compound  space group  system  method  formation energy E_f [eV]
NaInGe2O6  C2/c, no. 15  neutral Ge vacancy, pure-element reservoirs, 40-atom supercell  r²SCAN  9.69